Computed values

formula  symmetry  system  functional  remark  result
wurtzite InN  P63mc  lead incorporated on the indium sublattice (PbIn), 25% Pb doping  DFT-LDA  doubtful  net spin moment of the cell 0.000 μB; largest spin moment on one atom 0.000 μB
monoclinic BaNCSCl  P21/m  neutral nitrogen-on-carbon antisite defect (NC), 30-site supercell  DFT (PBEsol)  -  net spin moment of the cell 1 μB; largest spin moment on one atom 0.277 μB
trigonal Ga5AlN6  P31m  -  DFT (PBEsol)  -  volume 11.2 Å³/atom
Ba3ZrNb2O9  P-3m1  Bi substituting for Nb, 16.7% Bi  DFT (PBEsol)  -  density of states within about 0.4 eV of the Fermi level 0.185 states/eV per atom
trigonal Li5In4  P-3m1  (11-20) facet, t_film = 9.4 Å  DFT-LDA  -  density of states within about 0.2 eV of the Fermi level 0.336 states/eV per atom
ZnHgSTe  R3m  (11-20) surface, 6.5 Å film  MACE-MPA-0 (machine-learned potential)  -  surface energy 0.19 J/m2
monoclinic Ge3Si7  C2  -  DFT (r2SCAN)  -  lattice constant a 12.30 Å; lattice constant b 5.501 Å; lattice constant c 8.698 Å
WO2  -  phosphorus incorporated on the oxygen sublattice (PO) in a sheet, 4.17% P doping  DFT (PBE)  doubtful  work function 6.42 eV
trigonal Pt5S2Se8  P-3m1  neutral selenium-on-sulfur antisite defect (SeS), 45-site supercell  DFT (r2SCAN)  -  density of states within about 0.4 eV of the Fermi level 0.209 states/eV per atom
B2NAs  C2/m  (010) surface, 3.9 Å film  PBE+D3(BJ)  -  density of states within about 0.2 eV of the Fermi level 0.183 states/eV per atom
MnP-type PdSi  -  (0 1 0) facet, t_film = 13.8 Å  PET-OMAD-S (machine-learned potential)  -  surface energy 1.51 J/m2
GaAl5N6  P31m  neutral Ga-on-N antisite (site 1 of 3), 36-atom cell  DFT (PBE)  -  net spin moment of the cell 1.999 μB
Rb2S  Pnma  (010) surface, 10.1 Å film  DFT (PBEsol)  -  mean distance to the nearest neighbour 3.157 Å; distance between the film's outermost nuclei 8.460 Å; shortest distance between two atoms 3.125 Å
tetragonal Pb3S2Se  I4/mmm  iodine incorporated on the sulfur sublattice (IS), 1 in every 10 substituted  PET-MAD-S 1.6 (machine-learned potential)  -  substitution energy 0.51 eV
rock-salt CdO  -  neutral interstitial oxygen (O_i), 32-atom simulation cell, Cd-rich chemical potentials  PET-OMat-S (machine-learned potential)  -  formation energy 3.50 eV
Bi4SSe5  -  sheet  DFT (PBE)  doubtful  ionization energy 5.91 eV
trigonal Zn2SSe  P3m1  (11-20) facet, t_film = 9.9 Å  DFT (PBE)  -  mean distance to the nearest neighbour 2.347 Å; distance between the film's outermost nuclei 8.403 Å; shortest distance between two atoms 2.264 Å
C15 HfW2  Fd-3m  Ti substituting for Hf, 1 in 8  DFT (PBE)  -  substitution energy 0.64 eV
trigonal GaAlSb2  P3m1  (11-20) facet, t_film = 4.4 Å  r2SCAN+rVV10  -  electron affinity 3.81 eV
monoclinic RuCo4  C2/m  (0 0 1) facet, t_film = 5.3 Å  vdW-DF-C09  -  net magnetic moment 1.17 μB/atom
tetragonal IrPtAl2  P4/mmm  (1 1 0) facet, t_film = 4.1 Å  PET-OMAD-S (machine-learned potential)  -  surface energy 2.00 J/m2
RbLuSe2  R-3m  (11-20) surface, 6.2 Å film  HSE06@PBE  -  theoretical smallest direct gap 2.503 eV
BN  F-43m  (110) surface, 5.1 Å film  hybrid DFT (HSE06)  -  ionization energy 7.41 eV
cubic Ag2CoSn  F-43m  (1 1 0) facet, t_film = 9.0 Å  DFT (PBEsol)  -  surface energy 0.99 J/m2
orthorhombic Ta3AlCN3  Pmm2  -  DFT (r2SCAN)  -  volume 10.3 Å³/atom
monoclinic Zr3TaSe8  P2/m  sheet, 2 monolayers  PBE+D3(BJ)  -  density of states within about 0.2 eV of the Fermi level 0.309 states/eV per atom
GeSi5N8  Pm  C substituting for N (site 8 of 8), 1 in 24  DFT (r2SCAN)  -  lattice constant a 7.685 Å; lattice constant b 2.946 Å; lattice constant c 7.713 Å; mean distance from the doped site to its 3 nearest neighbours 1.813 Å; change in volume per atom 0.893 %
tetragonal ZrTi4N5  I4/m  -  DFT (r2SCAN)  -  lowest optical phonon at the zone centre (negative if imaginary) 165.5 cm⁻¹
trigonal CdAl2HfO6  P-3m1  (11-20) facet, t_film = 5.1 Å  HSE06@PBE  -  ionization energy 6.96 eV
face-centered cubic Cu  -  -  r2SCAN+rVV10  doubtful  density of states within about 0.4 eV of the Fermi level 0.282 states/eV per atom
trigonal TaNb2CN2  P3m1  -  DFT (PBE)  -  density of states within about 0.4 eV of the Fermi level 0.396 states/eV per atom
cubic PbGe  F-43m  aluminum incorporated on the lead sublattice (AlPb), 12.5% Al doping  DFT (PBE)  -  density of states within about 0.4 eV of the Fermi level 0.239 states/eV per atom